* ZrAg4 (I4/m), (110) surface, 9.2 Å film: v2-sregTM density of states N(E) averaged over approximately EF ± 0.2 eV 0.615 states/eV per atom
* PdNiCu (I4mm), neutral Cu-on-Ni antisite, 27-atom cell, from the pure elements: hybrid DFT (HSE06) (remark: doubtful: it includes the strain energy of another functional's geometry) formation energy E_f -1.6 eV
* In7N2PAs4 (Imm2), neutral P-on-In antisite (site 5 of 7), 28-atom cell: DFT (LDA) calculated gap between the highest occupied and lowest unoccupied levels 0.000 eV
* Ta₂MnS₄Se₂ (P3m1, trigonal), zirconium at the tantalum position (site 1 of 2), 1 in 8: rVV10 (remark: not the ground state) density of states N(E) averaged over approximately EF ± 0.4 eV 0.612 states/eV per atom, spin polarization near the Fermi level -6.06 %, total spin magnetic moment of the cell 10.62 μ_B, maximum site-projected spin moment 2.619 μ_B